First-principles data

We ran r2SCAN+U on Sr3Co2RuO9 (P1) and found that its states at the Fermi level per eV per atom of its element (Sr 4d) is 0.062, its states at the Fermi level per eV per atom of its element (Co 3d) is 0.072, its states at the Fermi level per eV per atom of its element (Ru 4d) is 2.07 and its states at the Fermi level per eV per atom of its element (O 2p) is 0.37. When orthorhombic ScRu2Al (Imm2) is calculated with r²SCAN, the states at the Fermi level per eV per atom of its element (Sc 3d) is 0.33, the states at the Fermi level per eV per atom of its element (Ru 4d) is 0.75 and the states at the Fermi level per eV per atom of its element (Al 3p) is 0.12. When tetragonal LaIrPtSn2 (P4/nmm) is calculated with r²SCAN, the states at the Fermi level per eV per atom of its element (La 5d) is 0.75, the states at the Fermi level per eV per atom of its element (La 4f) is 0.086, the states at the Fermi level per eV per atom of its element (Ir 5d) is 0.46, the states at the Fermi level per eV per atom of its element (Pt 5d) is 0.35, the states at the Fermi level per eV per atom of its element (Sn 5s) is 0.043 and the states at the Fermi level per eV per atom of its element (Sn 5p) is 0.41. We ran r²SCAN on monoclinic Sc8C2O (C2/m) and found that its states at the Fermi level per eV per atom of its element (Sc 3d) is 0.50, its states at the Fermi level per eV per atom of its element (C 2p) is 0.071 and its states at the Fermi level per eV per atom of its element (O 2p) is 0.018.